First-principles data

## Al₃In₃NP₅ (P3m1)
PBE0 results
theoretical maximum bandgap in the neighbourhood of the Fermi energy: 0.938 eV
theoretical E_LUMO − E_HOMO: 0.938 eV